First-principles data

Task: estimate the transition-state theory on rev-vdW-DF2//r2SCAN+rVV10 result for the reaction HfCp(NMe2)3 → Hf(C5H5)(NMe2)2* + NMe2* (HfCp(NMe2)3 = (cyclopentadienyl)tris(dimethylamido)hafnium) at a full inhibitor layer of butyltrihydroxysilane (bound by Si(nBu)(OH)3 → SiC4H11O3* + ½ H2; 5.1 per nm²) on bare Ru(0001) (1.57 nm² cell, gas at 10 Pa) (remark: not checked against measurements; a surface atom is drawn up, over an unknown barrier; from a constrained structure, not a true saddle; with estimated vibrations).
Answer: log10 of the rate constant of the reaction from the adsorbed state in s⁻¹ (250 °C) -47.3

Q: What does transition-state theory on optB88-vdW//r2SCAN+rVV10 give for the reaction Hf(NMe2)4 → HfC6H18N3* + C2H6N* (Hf(NMe2)4 = tetrakis(dimethylamido)hafnium) at a full inhibitor layer of aniline (bound by aniline → C6H6N* + ½ H2; 3.9 per nm²) on O-precovered Mo(110) (θ = 0.5 ML, threefold hollows, 2×1 structure) (1.82 nm² slab cell, gas phase at 10 Pa) (remark: not checked against measurements; from a constrained structure, not a true saddle; the inhibitors move aside, over an unknown barrier; with estimated vibrations)?
A: The log10 of the rate constant of the reaction from the adsorbed state in s⁻¹ (250 °C) is -37.4.